DFT results

triclinic Bi8 In3 Ir1 O28 Sb1 Ta3(01-1) slab in #1 / r2SCAN meta-GGA (remark: may be polar) / surface energy per unit area 0.89 J/m^2
monoclinic Hg1 In1 K3 S3 Te1 in #14 / HSE06 hybrid DFT / calculated bandgap energy 2.38 eV
monoclinic In2 S2 Se1 in #9 / r2SCAN+rVV10 / average volume per atom 26.4 Å³ per atom
orthorhombic O6 Te1 Y2(120) slab in #19, slab: large / the study of adsorption in HSE06 (starting from r2SCAN's structures) / OH adsorption energy (HSE06) 0.52 eV
orthorhombic Cu2 Ni1 Ti1 in #59 / r2SCAN meta-GGA / E_f -0.22 eV per atom
tetragonal Ba2 Cu1 In1 O3 Te1 in #129 / r2SCAN+rVV10 / E_f -2.02 eV per atom
tetragonal Hg1 S4 Zn3 in #121, P-on-S substitution / r2SCAN+rVV10, against HSE06's band edges / donor depth below E_c 1.87 eV / acceptor ionization energy ΔE_A from the valence band edge 0.69 eV / distance of the deepest charge transition level from the closer band edge 0.69 eV / acceptor-related photoluminescence band maximum ħω_max 1.44 eV / classical carrier capture barrier ΔE_b 1.81 eV
monoclinic Ni1 Pd2 Te2(40-1) slab in #11, treated as non-magnetic / r2SCAN meta-GGA / workfunction 4.71 eV
trigonal Al7 Co1 Nb4 in #164 / r2SCAN meta-GGA / bulk modulus K 160 GPa
monoclinic Al1 Ba1 Li1 Mg2 N4 Sr1 in #11 / r2SCAN meta-GGA / density 4.23 g/cm^3 / E_compound − E_competing phases 72 meV per atom / cohesive energy 4.06 eV per atom
orthorhombic Ni5 Pr12 Tl1 in #71 / r2SCAN meta-GGA / E_f -0.23 eV per atom
tetragonal Ga1 Mn1 N2 in #122 / r2SCAN meta-GGA / density 5.53 g/cm^3 / E_compound − E_competing phases 192 meV per atom / cohesive energy 4.34 eV per atom
1T-CoTe2(0001) slab, slab: large / r2SCAN meta-GGA / r²SCAN adsorption energy of O 1.94 eV / ΔE_ads(OOH) at the r²SCAN level 4.23 eV / ΔE(O*) − ΔE(OOH*) computed with r2SCAN -2.29 eV
orthorhombic O4 Ti1 Zn2 in #62 / HSE06 hybrid DFT / calculated bandgap energy 4.80 eV [experiment: O4 Ti1 Zn2 (cubic inverse spinel, Fd-3m): optical gap 3.44 eV (direct Tauc plot, phase assigned within multiphase powder, diffuse reflectance Tauc plot)]
cubic Be4 Cu1 Pt3 in #229 / MS2 / average volume per atom 10.8 Å³ per atom
defect chalcopyrite HgGa2S4 / r2SCAN+rVV10 / magnetic moment 0.00 Bohr magnetons per atom
tetragonal Hf5 Pd8 Ta1 in #123 / r2SCAN meta-GGA / maximum local magnetic moment 0.66 μ_B / μ_0M 0.00 T / abs(P(E_F)) 0.00 % / energy by which FM order is favored over the best competing order -34 meV per magnetic atom
hexagonal Li2 O6 Rb1 Sc3 in #194 / r2SCAN+rVV10 / magnetic moment 0.00 Bohr magnetons per atom
trigonal Cu1 Pt2 in #164 / r2SCAN+D4 / density 17.85 g/cm^3 / E_compound − E_competing phases 32 meV per atom / D(E_F) 0.97 per eV per atom
double perovskite LiLa2TaO6(100) slab / r2SCAN meta-GGA / surface energy per unit area 0.97 J/m^2
orthorhombic Be2 Hg1 Te3(110) slab in #31 / r2SCAN+rVV10 / surface energy per unit area 0.41 J/m^2
monoclinic Gd1 Hg7 Li1 S8 Se8 Zn7(101) slab in #8 / r2SCAN+rVV10 / surface energy per unit area 0.49 J/m^2
orthorhombic Bi1 O3 Rh1(011) slab in #62 / r2SCAN meta-GGA / ionization potential (IP) 4.41 eV
Ni4Pt in I4/m / r2SCAN meta-GGA / average volume per atom 11.6 Å³ per atom
tetragonal Cu4 O12 Si5 in #114 / r2SCAN meta-GGA / E_f -2.20 eV per atom
tetragonal Pd1 Si1 Te2 in #122 / r2SCAN meta-GGA / magnetic moment 0.00 Bohr magnetons per atom
tetragonal O7 V3(110) slab in #129 / r2SCAN meta-GGA / workfunction 5.39 eV
monoclinic Au1 Ge1 O6 Te1 in #5 / r2SCAN meta-GGA / average volume per atom 12.3 Å³ per atom
orthorhombic Hf1 O4 Sn1 in #47 / r2SCAN meta-GGA / average volume per atom 12.3 Å³ per atom
rhombohedral Ga1 Se2 Y1 in #166 / r2SCAN+rVV10 / density 5.05 g/cm^3 / E_compound − E_competing phases 130 meV per atom / cohesive energy 4.60 eV per atom
rhombohedral Ba1 O16 P4 Sb2(0001) slab in #148 / band alignment in G0W0 (on r2SCAN's bands) / IP (G0W0) 12.08 eV / E_vac − E_CBM (G0W0, most stable face) 7.07 eV
tetragonal Li1 Lu1 O2 in #141 / r2SCAN meta-GGA / E_f -3.16 eV per atom